Computed values

Formula & Space group & Case & Functional & Remark & Result \\
\hline
GaS$_{2}$ & P-1, No. 2 & $\mathrm{Cd_{Ga}}$ center, 1 out of 12 & HSE06+D3(BJ) & - & calculated max. energy gap near E$_{F}$ 1.264 eV; calculated energy gap between occupied and unoccupied states 0.758 eV; net spin magnetic moment per cell 1 μ_B; maximum atom-resolved spin moment 0.234 μ_B \\
Hg6ZnSe3Te4 & Cm & neutral Se-on-Hg antisite (site 5 of 6), 42-atom cell & MS-PBEl & - & calculated energy gap between occupied and unoccupied states 0.000 eV \\
HgZn$_{2}$SSe$_{2}$ (0 1 0) surface & Cm, No. 8 & 6.0 Å thick layer & WC & - & IP 5.59 eV \\
Nb14VSn & P4/mmm & Mo substituting for Nb (site 3 of 5), 1 in 28 & HSE06 & - & density of states within about 0.4 eV of the Fermi energy 0.891 states/eV per atom \\
Ti$_{4}$NiGe$_{3}$ & I4/mcm, No. 140 & - & PET-OMat-S (machine-learned potential) & - & second-order elastic constant C$_{44}$ 48.04 GPa; Poisson's ratio (Voigt–Reuss–Hill average) 0.279; v$_{L}$ (polycrystal) 6.055 km/s; S-wave velocity of the polycrystalline material 3.352 km/s; θ$_{D}$^el 449.1 K \\
Ti$_{2}$NbC$_{2}$N & I4mm, No. 107 & neutral $\mathrm{C_{i}}$ center, 30-site supercell & PBEsol & - & density of states within about 0.4 eV of the Fermi energy 0.337 states/eV per atom \\
hexagonal SrNiO3 & P63/mmc & - & PET-MAD-S 1.6 (machine-learned potential) & - & cell volume per atom 11.9 Å3/atom \\
TiNi$_{4}$P$_{2}$ (0 0 1) surface & P4$_{2}$/mnm, No. 136 & 7.0 Å thick layer & HSE06 & - & work function Φ 4.81 eV \\
Co$_{2}$AlSi (1 1 0) surface & Fm-3m, No. 225 & 5.9 Å thick layer & PBEsol & - & density of states within about 0.2 eV of the Fermi energy 0.631 states/eV per atom; maximum atom-resolved spin moment 0.000 μ_B \\
La$_{4}$YSn$_{3}$ & I4/mcm, No. 140 & - & r²SCAN+SOC & doubtful: it includes the strain energy of another functional's geometry & formation energy -0.85 eV/atom \\
RuI3 & P63/mcm & Co substituting for Ru, 1 in 6 & r2SCAN & doubtful: it includes the strain energy of another functional's geometry & ΔE$_{sub}$ -0.31 eV \\
Cu14ZnGe & Amm2 & neutral Cu vacancy (site 3 of 7), 48-atom cell, from the pure elements & PET-OMat-S (machine-learned potential) & - & formation energy E$_{f}$ 1.00 eV \\
Sn$_{3}$Ge$_{2}$Si$_{7}$ & Pm, No. 6 & $\mathrm{Al_{Ge}}$ center (next to 2 Si and 2 Sn), 1 out of 4 & PET-OMat-S (machine-learned potential) & - & ΔE$_{sub}$ 0.34 eV \\
CaBiO$_{2}$Cl (0 0 1) surface & P2$_{1}$/m, No. 11 & 14.9 Å thick layer & GW (G₀W₀@PBE) & doubtful & calculated direct gap E$_{g}$,dir 5.171 eV \\
ZrAu & P4/mmm, No. 123 & $\mathrm{Pt_{Au}}$ center, 1 out of 16 & r²SCAN+SOC & doubtful: it includes the strain energy of another functional's geometry & ΔE$_{sub}$ -0.75 eV \\
Pd6CuGa5 & P2/m & (001) surface, 6.1 Å film & PBEsol & - & density of states within about 0.2 eV of the Fermi energy 0.487 states/eV per atom \\
TiCu$_{2}$ (10-10) surface & P6/mmm, No. 191 & 3.6 Å thick layer & optB86b-vdW & - & work function Φ 4.96 eV \\
Sc$_{4}$AgAuHgAl & C2/m, No. 12 & - & PET-MAD-S 1.6 (machine-learned potential) & - & formation energy -0.53 eV/atom \\
YbCu$_{2}$Si$_{2}$ & I4/mmm, No. 139 & - & SevenNet-l3i5 (machine-learned potential) & - & cell volume per atom 16.0 Å3/atom \\
CeOsSi3 & I4mm & - & PET-OMat-S (machine-learned potential) & - & cell volume per atom 17.7 Å3/atom \\
PdNi$_{3}$ (10-10) surface & R-3m, No. 166 & 5.2 Å thick layer & r2SCAN & - & total magnetic moment per atom 0.73 μ_B/atom \\
K2CuIrH6 & P-3m1 & - & PBEsol & - & mean high-frequency relative permittivity 3.919; static refractive index n(0) averaged over directions 1.980 \\
Sn$_{3}$Cd$_{2}$S$_{5}$ & C2/m, No. 12 & - & r2SCAN & - & formation energy -0.51 eV/atom \\
Sc$_{2}$CrC$_{2}$ (0 0 1) surface & C2/m, No. 12 & 22.0 Å thick layer & HSE06 & doubtful: it includes the strain energy of another functional's geometry & γ$_{surf}$ 2.15 J/m2 \\
ZnAl$_{4}$GeN$_{6}$ & Cm, No. 8 & - & r2SCAN & - & unit cell dimension a 5.421 angstrom; unit cell dimension b 9.392 angstrom; cell parameter along the c axis 5.064 angstrom \\
KLiMnCl$_{6}$ & P312, No. 149 & - & EV93 & - & maximum atom-resolved spin moment 2.955 μ_B \\
CoNiCu$_{4}$ & P3m1, No. 156 & - & EAM (force field) & - & cell volume per atom 11.6 Å3/atom \\
V$_{3}$Cr$_{5}$ & P4/mmm, No. 123 & neutral $\mathrm{O_{i}}$ center, 32-site supercell & r2SCAN & - & largest displacement of a host atom 0.302 angstrom \\
MgPb2SSe2 & P3m1 & - & r2SCAN & - & formation energy -0.92 eV/atom \\
Mg2RhAl3 & R-3m & Au substituting for Rh, 1 in 4 & PBEsol & doubtful & density of states within about 0.4 eV of the Fermi energy 0.351 states/eV per atom \\
Rh$_{5}$NiIn$_{6}$ (0 0 1) surface & P2/m, No. 10 & 20.5 Å thick layer & r²SCAN+rVV10 & - & work function Φ 4.71 eV \\
Sc$_{2}$Rh$_{4}$Pt$_{2}$B (1 0 1) surface & I4/mmm, No. 139 & 9.2 Å thick layer & r2SCAN & - & γ$_{surf}$ 2.20 J/m2 \\